* TiSi (Pnma), Br interstitial, Br on the Si site with the host atom pushed off it, p(HBr) = p(H2) = 1 bar, assuming no compound formation: PBEsol on rescaled r2SCAN geometries (remark: not checked against measurements; the lowest interstitial has a host atom off its site, which may take a high barrier to reach; in the undisturbed crystal it would dissolve less, bind to vacancies more strongly and perhaps move faster; the small cell strains the interstitial, raising its energy) common logarithm of the equilibrium Br-to-host atom ratio in solid solution at 100 °C -93.6, common logarithm of the equilibrium Br-to-host atom ratio in solid solution at 400 °C -54.2, common logarithm of the equilibrium Br-to-host atom ratio in solid solution at 800 °C -35.8